Simulation summary

1. BaMn2PBi in I4mm: MACE-MPA-0 (machine-learned potential) (remark: not the ground state) single-crystal elastic constant C44 46.75 GPa, VRH Poisson's ratio 0.261, vL (polycrystal) 3.623 km s⁻¹, isotropic aggregate VS 2.061 km s⁻¹, θD from the mean sound velocity 241.1 K
2. Ca3CuN2O in P4/mmm, #123, +3% uniaxial deformation along [001]: PBEsol+U calculated band-gap energy 0.00 eV